formula	space group	method	remark	total magnetic moment per atom [Bohr magnetons per atom]
C15 V2Zr	Fd-3m, no. 227	optB88-vdW	-	0.0
ZnCr2O4	Fd-3m	AM05	in its own antiferromagnetic order	0.0